{"compound": "InGaZnO4 (amorphous)", "system": "O vacancy (charge +1; the missing O was bonded to 2 In and 1 Zn; nearest metals In at 1.9 Å, In at 1.9 Å, Zn at 2.9 Å, Zn at 3.4 Å and Ga at 3.6 Å)", "method": "HSE06 hybrid DFT", "remark": "not checked against measurements; a learned potential made the glass", "Eq − ½(E_(q−1) + E_(q+1)) (> 0: charge state q never stable) [eV]": 0.40}